optB86b-vdW on r2SCAN geometries gives iridium impurity atoms dissolved in divanadium nitride (V2N) in P-31m, no. 162 (chemical potentials bounded by the elemental phases or spontaneous vacancy formation, competing compounds not considered) (remark: the same calculation in r2SCAN missed its lab check) an equilibrium activation energy for diffusion by the V vacancy mechanism, relative to its most stable site (V-rich limit) of 5.02 eV and an equilibrium activation energy Q for diffusion via V vacancies in the N-rich limit, measured from its lowest-energy site of 3.37 eV.